First-principles data

RPBE on r2SCAN geometries gives B on Ru's site in amorphous Ru50Ti50 (mean over sites) (remark: the same calculation in r2SCAN missed its lab check; a learned potential made the glass; only 1 site gave a value; sites were chosen for an easy hop of the host's atom) an excess activation energy of vacancy-mediated hopping over Ru's own (hop barrier difference less vacancy binding) of 0.19 eV.

GGA-PBEsol predicts that CdS (F-43m) (in shear on (111) along [1-10], other stresses relaxed) (remark: not checked against measurements) has an engineering shear strain at peak shear stress of 31.5 %.

r2SCAN+rVV10 predicts that Pca2₁ HfO<sub>2</sub> with 12.5% La on cation sites, compensated by vacancies on 3.12% of O sites ((001) growth plane, +2% biaxial strain, disorder represented by a single quasi-random Hf<sub>28</sub>La<sub>4</sub>O<sub>62</sub> supercell) (remark: not checked against measurements; the polar phase is strongly distorted) has a tr(ε^S)/3 (static, relative) of 25.9, a clamped out-of-plane dielectric constant of the film (static) of 27.9, a mean electronic dielectric constant of 4.64, a static dielectric tensor component ε<sub>11</sub> at fixed strain, with 1 along the long axis a of 22.3, a clamped static relative permittivity along b of 27.6 and a low-frequency dielectric constant along [001], the polar axis, at constant strain of 27.9.

r2SCAN ΔSCF on r2SCAN+rVV10 geometries predicts that a surface N atom (bonded to 3 Ga, and to Mo of the adsorbate; 0.1 Å above the adsorbate-free surface's top heavy atom) beside intact adsorbed MoF6 on bare GaN(10-10) surface (adsorbed at an areal density of 1.01/nm²) (remark: its lab check passed, but had no case like this; less sure, as electrons probably drifted into a level that the hole pulls down) has a N 1s BE (vs. E<sub>vac</sub> of the adsorbate-free surface, one-point calibration to experiment) of 402.71 eV, a N 1s BE shift from the substrate signal of 0.92 eV and a N 1s final-state shift vs. the substrate line of -0.01 eV.

rev-vdW-DF2 predicts that the reaction AlBrI* → AlBr* + I* on Al-terminated D023-ZrAl3(110) (remark: this method puts whole depositions too far uphill) has a reaction energy for separately adsorbed reactants and products of 0.06 eV.

r2SCAN+rVV10 predicts that RuCp2 adsorbed on GaAs(100)-(2×2), ending in As-S pairs (associative (non-dissociative) adsorption at 0.78 nm⁻²) has a closest nonbonded contact between adsorbate Ru and surface As of 4.06 Å and a largest change in ruthenium-carbon bond length on adsorption of 0.017 Å.

HSE06 band edges on the r2SCAN+rVV10 line-up gives a tetragonal P4mm PbZr<sub>0.5</sub>Ti<sub>0.5</sub>O<sub>3</sub>(001) ferroelectric capacitor with Cr(001) electrodes under short-circuit boundary conditions (17 cation planes thick, ending in PbO, ordered alloy, bcc Cr strained to fit the film, abrupt single-domain model) (remark: this method missed its lab check; sensitive to spin; a band edge is near the Fermi level in r2SCAN+rVV10, so carriers may spill into the film; electrons in the film probably pin an interface's barrier) an electron SBH at the interface on the tail side of the polarization vector of 0.39 eV, an electron Schottky barrier height with polarization pointing toward the interface of 0.59 eV, an E<sub>F</sub> − E<sub>V</sub> at the interface that the polarisation points away from of 3.15 eV and an E<sub>F</sub> − E<sub>V</sub> at the interface that the polarisation points towards of 2.94 eV.

HSE06 ΔSCF on r2SCAN+rVV10 geometries gives a C atom (in C16H40N4Ta; bonded to 2 H, N and C; one of 6 alike) of reacted Ta(NtBu)(NEt2)3 (turned into C16H40N4Ta (with H from the slab, on O)) on hydroxyl-covered monoclinic HfO<sub>2</sub>(-111) with OH densities of 2.3 nm⁻² (terminal) and 2.3 nm⁻² (bridging) (adsorbed at an areal density of 0.57/nm²) (remark: not checked against measurements; other products may be lower) a core-level C 1s binding-energy shift (relative to C bonded to 2 H, N and C in gaseous Ta(NtBu)(NEt2)3, a mean over 6 such atoms) of -0.49 eV.